First-principles data

| Formula | System | Functional | Remark | Result |
|---|---|---|---|---|
| LaAlO3 in non-crystalline form | one Kr atom, at one cell's bottleneck, in a ring of 2 Al, 2 La and 4 O atoms, centred 2.11 Å from the nearest atom of the undisturbed glass, closest contact Kr to O 2.54 Å, at the transition state | r2SCAN+rVV10 | a learned potential made the glass; bonds of the glass change; a lower path may be missing | net Bader charge of the krypton atom -0.02 e; max. glass-atom displacement 0.71 angstrom; E_strain (glass) 1.73 eV |
| reaction Hf(HCl)Cp(NH)Cl* → HfCp(NH)Cl* + HCl* on Hf/N-terminated HfN(100) | - | rev-vdW-DF2 | this method missed its lab check; only an estimate, as no saddle converged; a reactant or product has no intact minimum | barrier height from the adsorbed reactant to the transition state 0.13 eV |
| AlN | oxygen–oxygen complex (ON–ON), charge -1, spin 1/2, about C1 symmetry, nucleus: O with 3 Al at 1.80 to 1.91 Å, part of the defect, 1.91 Å from the atom with the most spin | r2SCAN on HSE06 geometries | this charge is never the stable one; in a test radical the isotropic part was over 25% off the all-electron value | isotropic ¹⁷O hyperfine constant A_iso -7.59 MHz; electron–nuclear dipolar coupling constant T for ¹⁷O (A∥ = A_iso + 2T) -5.23 MHz |
| the reaction Al(C2H5)2Cl* → Al(C2H5)2* + Cl* on Al/Ru-terminated RuAl(110) | - | harmonic transition-state theory on RPBE//rev-vdW-DF2 | - | log10 of the rate constant of the forward reaction in s⁻¹ at 200 °C 10.9; log10 of the rate constant of the forward reaction in s⁻¹ at 300 °C 11.3; log10 of the rate constant of the forward reaction in s⁻¹ at 400 °C 11.6; log10 of the reverse rate coefficient in s⁻¹ per surface site at 300 °C, for unit coverages of the reacting species 10.2; log10 of the reaction probability per gas-surface collision at 300 °C -1.2 |
| arsenic-substituted AlN in the wurtzite structure at an anion-site concentration of 2.08% | relaxed lattice, Al48N47As simulation cell | LDA | the same calculation in HSE06 missed its lab check | calculated E_g (counting any defect levels) 3.28 eV |
| transition state of the gas-phase reaction Hf(CH3O)(MeCp)2(CH3) + cyclo[OSiH2OSiH2OSiH2] → Hf(OSiH2OSiH2OSiH2(cyclo[C(CH3)CHCHCHCH]))(CH3O)(MeCp)(CH3) | singlet path; second reactant: a molecular model of a siloxane ring of three Si; surface modeled: silica | ωB97X-D3(BJ) | - | distance between the Hf and C atoms of the bond being broken 2.56 angstrom; breaking-bond Hf-C MBO 0.68; distance between the Si and O atoms of the bond being broken 1.87 angstrom; breaking-bond Si-O MBO 0.65; bond-forming Hf···O distance 2.16 angstrom; MBO of the forming Hf–O bond 0.45 |
| Hf0.5Zr0.5O2, tetragonal, S.G. P42/nmc, cation sites 6.25% Mg and 12.5% Nb | cell and ions relaxed to zero stress, single Hf13Zr13Nb4Mg2O64 SQS cell | LDA | not checked against measurements; the tetragonal cell is distorted, and is tetragonal only on average | orientationally averaged ε_∞ 5.50 |
| gaseous SiCl3(OPh) | name: trichloro(phenoxy)silane | binary-encounter-Bethe (BEB) theory on G0W0 levels//ωB97X-D3(BJ) | not checked against measurements | total ionization cross section at an incident electron energy of 10 eV 0.180 Å²; total ionization cross section at an incident electron energy of 12 eV 0.828 Å²; total ionization cross section at an incident electron energy of 15 eV 3.55 Å²; total ionization cross section at an incident electron energy of 20 eV 9.61 Å²; total ionization cross section at an incident electron energy of 30 eV 18.4 Å²; total ionization cross section at an incident electron energy of 50 eV 25.7 Å² |